Simulation summary

HSE06 on r2SCAN geometries run on amorphous InGaZnO4 (a-InGaZnO4), O atom (bonded to 2 In, 1 Ga and 1 Zn; 3.65 Å from the defect) at an O vacancy (charge +2; the missing O was bonded to 2 In and 2 Ga; nearest metals Ga at 2.2 Å, In at 2.3 Å, Ga at 2.3 Å, In at 2.7 Å and Zn at 3.0 Å) (remark: such values missed their lab check; a learned potential made the glass; includes a lasting rearrangement of the glass) finished: ¹⁷O quadrupolar coupling constant C_Q = -3.48 MHz